Within HSE06 hybrid DFT, tetragonal silver indium sulfide (biaxially strained by +1.5% in the (001) plane) is found to have a calculated Eg^dir of 1.541 eV. As measured, unstrained AgInS2 (chalcopyrite, I-42d) has a band gap of 1.87 eV (300 K).
ScSbY2O6 [R3] was studied in MACE-MPA-0 (machine-learned potential) (remark: without LO-TO splitting), where its highest phonon wavenumber at q = 0 (without LO–TO splitting) equals 615 cm-1.